Calculated properties

We ran r2SCAN+U on LiNi2AtO6 (R3) and found that its hole mass (in the ab plane) is 8.8 m_e and its hole mass (along c) is 14 m_e. When ErPaN<sub>2</sub>Se (I4mm) is calculated with DFT-HSE06 (remark: 4f levels left out), the theoretical band gap is 2.56 eV. We ran DFT-r2SCAN on Ca<sub>2</sub>Pt<sub>4</sub>CuGa<sub>3</sub> (P-4m2) and found that its states at the Fermi level per eV per atom of its element (Ca 3d) is 0.27, its states at the Fermi level per eV per atom of its element (Pt 5d) is 0.21, its states at the Fermi level per eV per atom of its element (Cu 3d) is 0.14, its states at the Fermi level per eV per atom of its element (Ga 4s) is 0.093 and its states at the Fermi level per eV per atom of its element (Ga 4p) is 0.41. We ran DFT-r2SCAN on Y6ScIn3 (P21/m) and found that its largest spin moment within a sphere is 0.74 μB. We ran r2SCAN shifted to the HSE06 gap + SOC on Cs<sub>2</sub>SrPuO<sub>6</sub> (Fm-3m) and found that its direct absorption at 589 nm is 0.00 per μm and its efficiency of an ideal solar cell 0.5 μm thick by direct absorption is 17.5 %. We ran DFT-r2SCAN on α-dimagnesium diphosphate and found that its mean Bader charge (Mg) is 1.79 e, its mean Bader charge (P) is 3.90 e and its mean Bader charge (O) is -1.63 e. When Ti<sub>4</sub>C<sub>2</sub>PS (P-6m2) is calculated with DFT-r2SCAN, the absorption of a small sphere in water (400 to 700 nm) is 15 μm²/μm³ and the absorption of a small sphere in water (700 to 1350 nm) is 6.0 μm²/μm³. When C<sub>8</sub>H<sub>16</sub>N<sub>2</sub>O<sub>6</sub>Zn (P2<sub>1</sub>/c) is calculated with DFT-HSE06, the theoretical band gap is 5.97 eV. We ran DFT-HSE06 on Ag5CuF8 (R3m) and found that its theoretical band gap is 0.00 eV. When Ca<sub>4</sub>SiP (P4/mmm) is calculated with DFT-r2SCAN, the energy of formation is -0.82 eV/atom. We ran r2SCAN+rVV10 on C<sub>13</sub>H<sub>5</sub>Cl<sub>4</sub>N<sub>2</sub>S (P-1) and found that its bulk modulus is 13 GPa. We ran DFT-r2SCAN on Rb<sub>3</sub>Pm<sub>2</sub>SmO<sub>6</sub> (C2/m) and found that its volume is 18.4 Å³/atom. We ran DFT-r2SCAN on BaRhIrZn (R3m) and found that its resistivity times mean free path along worst axis is 93.6 ×10⁻¹⁶ Ω m² and its spin polarisation of current is 21 %. We ran r2SCAN+U+rVV10 on CsKMnCl<sub>4</sub> (P2<sub>1</sub>/m) and found that its mean Bader charge (Cs) is 0.88 e, its mean Bader charge (K) is 0.87 e, its mean Bader charge (Mn) is 1.36 e and its mean Bader charge (Cl) is -0.78 e. We ran DFT-r2SCAN on LiIO3 (P63) and found that its mean Bader charge (Li) is 0.91 e, its mean Bader charge (I) is 2.70 e and its mean Bader charge (O) is -1.20 e. We ran DFT-r2SCAN on K2BaCr2O8 (R-3m) and found that its shear modulus is 20.2 GPa, its Young's modulus is 52.5 GPa, its Poisson ratio is 0.30, its density is 3.68 g/cm³, its hydrostatic bulk modulus is 43.3 GPa and its universal anisotropy index is 0.21. When it is measured, the density is 3.63 g/cm³ (hexagonal, 298 K).